Calculated properties

a Si dangling bond (backed by two C and one O) near the interface of SiO2 on 3C-SiC(001), 0.8 Å into the 3C-SiC from interface 1, total charge 0, reaction: Si• + H2 → Si-H + H / RPBE + transition-state theory with a kT/h prefactor (remark: one path at one site in one model; the reactants have a lower arrangement; no saddle lies above both ends; the same calculation in HSE06 missed its lab check) / log10 of the zero-point-corrected forward rate per second (at 125 °C) 3.8 / log10 of the zero-point-corrected forward rate per second (at 400 °C) 7.7
O vacancy near the SiO2/strained-Si0.5Ge0.5(001) interface, strain set by Si, 2.0 Å into the amorphous SiO2 from interface 1, total charge 0, reaction: Si-Si + HF → Si-F + H-Si / RPBE + transition-state theory with a kT/h prefactor (remark: one path at one site in one model; an end point may not be fully relaxed; more than one step, with one saddle converged; not checked against measurements) / log10 of the zero-point-corrected forward rate per second (at 125 °C) 0.6 / log10 of the zero-point-corrected forward rate per second (at 400 °C) 5.9
undercoordinated Si atom with three O neighbours near the interface in model 2 of SiO2 on Si(001), 2.6 Å into the amorphous SiO2 from interface 1, total charge 0, reaction: Si-H + H2S → Si-SH + H2 / r2SCAN+rVV10 + transition-state theory with a kT/h prefactor (remark: one path at one site in one model; not checked against measurements) / log10 of the zero-point-corrected forward rate per second (at 125 °C) -17.7 / log10 of the zero-point-corrected forward rate per second (at 400 °C) -4.9 / log10 of the zero-point-corrected reverse rate per second (at 125 °C) -16.1 / log10 of the zero-point-corrected reverse rate per second (at 400 °C) -4.0
Ge•(Si₂Ge) dangling bond near the relaxed Si0.25Ge0.75(001)/SiO2 boundary, 0.9 Å into the Si0.25Ge0.75 from interface 1, total charge 0, reaction: Ge• + H2O → Ge-OH + H / RPBE + transition-state theory with a kT/h prefactor (remark: one path at one site in one model; the released atom ends up bonded, not free; not checked against measurements) / log10 of the zero-point-corrected forward rate per second (at 125 °C) 3.9 / log10 of the zero-point-corrected forward rate per second (at 400 °C) 7.8
single oxygen vacancy near the interface between (100)-oriented orthorhombic HfO2 and the amorphous SiO2 beneath it, 1.8 Å into the orthorhombic HfO2 from interface 1, total charge +1, reaction: H in the O vacancy → the vacancy + H on a nearby anion / HSE06 + transition-state theory with a kT/h prefactor (remark: one path at one site in one model; not checked against measurements) / log10 of the zero-point-corrected forward rate per second (at 125 °C) -26.5 / log10 of the zero-point-corrected forward rate per second (at 400 °C) -10.1 / log10 of the zero-point-corrected reverse rate per second (at 125 °C) 10.4 / log10 of the zero-point-corrected reverse rate per second (at 400 °C) 11.6
dangling bond of Si3≡Si• type near the Si(001)/Al2O3 interface, 0.5 Å into the Si from interface 2, the lower (001) face of Si against Al2O3, total charge 0, reaction: Si-H + H2O → Si-OH + H2 / HISS + transition-state theory with a kT/h prefactor (remark: one path at one site in one model; the reactants have a lower arrangement; not checked against measurements) / log10 of the zero-point-corrected forward rate per second (at 125 °C) -11.3 / log10 of the zero-point-corrected forward rate per second (at 400 °C) -1.2
Si dangling bond with one Ge, one O and one Si neighbour near the interface of HfO2/SiO2 on (001)-oriented Si0.5Ge0.5 strained to Si, 0.4 Å into the Si0.5Ge0.5 from interface 4, the lower (001) face of Si0.5Ge0.5 against SiO2, total charge -1, reaction: Si-H + H in a bond of the channel → bare Si + H2 / HISS + transition-state theory with a kT/h prefactor (remark: one path at one site in one model; the bonds that change differ from those named; the same calculation in HSE06 missed its lab check) / log10 of the zero-point-corrected forward rate per second (at 125 °C) -7.8 / log10 of the zero-point-corrected forward rate per second (at 400 °C) 0.9 / log10 of the zero-point-corrected reverse rate per second (at 125 °C) 4.3 / log10 of the zero-point-corrected reverse rate per second (at 400 °C) 8.0
oxygen vacancy near the interface of silicon (001) with HfSiO4, 0.9 Å into the amorphous HfSiO4 from interface 1, the upper (001) face of Si against HfSiO4, total charge 0, reaction: Si-Si + H2 → Si-H + H-Si / r2SCAN + transition-state theory with a kT/h prefactor (remark: one path at one site in one model; not checked against measurements) / log10 of the zero-point-corrected forward rate per second (at 125 °C) -4.8 / log10 of the zero-point-corrected forward rate per second (at 400 °C) 2.7 / log10 of the zero-point-corrected reverse rate per second (at 125 °C) -11.0 / log10 of the zero-point-corrected reverse rate per second (at 400 °C) -1.0